SrAu2AgZn2 (space group No. 164) / r2SCAN / resistivity from phonons at 300 K (in the basal plane): 10.50 μΩ cm / resistivity from phonons at 300 K (along c): 34.08 μΩ cm / electron-phonon coupling constant λ: 0.367 / electrons' mean free path at 300 K: 10.59 nm
InGaAl2Sb4 (space group I-4) / HSE06 / formation energy: -0.26 eV per atom
RbAcTe2 (space group No. 194), in the unit cell of CsAcTe2 / DD-PBE0 / calculated smallest direct gap: 3.451 eV
ordered Ge0.625Si0.375 (space group No. 215) / r2SCAN / volume: 21.7 Å³ per atom
Cu3Ni (space group No. 225) / PBEsol / volume: 11.1 Å³ per atom
BaPd (space group No. 166) / PBEsol (remark: without LO-TO splitting) / highest zone-center phonon: 179 cm⁻¹
ordered Mg0.5Hg0.5O (space group No. 166), ε_[1-100] = +1%, uniaxial / SCAN+rVV10 / volume: 13.2 Å³ per atom
In4Al3As2Sb5 (space group No. 160), ε_[0001] = +3%, uniaxial / MACE-MPA-0 (machine-learned potential) / energy relative to the unstrained cell: 6.114 meV/atom / uniaxial stress, positive in tension: 2.047 GPa
MgCd2BeSSe3 (space group No. 6) / r2SCAN / lowest optical phonon at the zone centre (negative if imaginary): 25.99 cm⁻¹
ordered In0.5Ga0.5Sb (space group No. 8) / HSE06 / volume: 31.9 Å³ per atom
TiAl2 (space group No. 180) / r2SCAN (remark: without LO-TO splitting) / highest zone-center phonon: 351 cm⁻¹
Ga3AlPAs3 (space group No. 25) / PBEsol / calculated smallest direct gap: 0.991 eV
ordered TaAs0.25P1.75 (space group No. 1) / MACE-MPA-0 (machine-learned potential) / bulk modulus: 154 GPa
In2Ga3P3Bi2 (space group No. 160) / PET-MAD-S 1.6 (machine-learned potential) / bulk modulus: 54 GPa
Na2MgCl4 (space group No. 65) / r2SCAN / volume: 24.0 Å³ per atom
K2TeBr4I2 (space group No. 12) / HSEsol / calculated band gap: 2.36 eV